A substitutional bismuth impurity at the tin site in AgAu2Sn (space group P-6m2) (1 in 8) was studied in LDA, where its mean distance from the doped site to its 6 nearest neighbours equals 2.868 Å and its change in volume per atom equals 0.640 %. Within r2SCAN, a substitutional cadmium impurity at the gold site in lithium hexafluoroaurate (space group R-3) (1 in 4) (remark: doubtful) is found to have a mean distance from the doped site to its 6 nearest neighbours of 2.059 Å and a change in volume per atom of 0.608 %. Sb substituting for Ge (site 3 of 3) in Ge3SiO8 (space group Pmmm) (1 in 12) was studied in r2SCAN (remark: doubtful), where its mean distance from the doped site to its 6 nearest neighbours equals 1.973 Å. A substitutional nickel impurity at the lithium site in NaCl-type lithium hydride (3.7% Ni) was studied in r2SCAN, where its mean distance from the doped site to its 6 nearest neighbours equals 1.803 Å and its change in volume per atom equals -1.383 %. Within PBE, Sb substituting for Mo (site 2 of 2) in MoN (space group P63/mmc) (25% Sb) is found to have a mean distance from the doped site to its 6 nearest neighbours of 2.718 Å and a change in volume per atom of 16.27 %. Sn substituting for Hf (site 1 of 2) in HfZrN2 (space group P4/nmm) (25% Sn) was studied in PBEsol, where its mean distance from the doped site to its 6 nearest neighbours equals 2.666 Å and its change in volume per atom equals 8.053 %.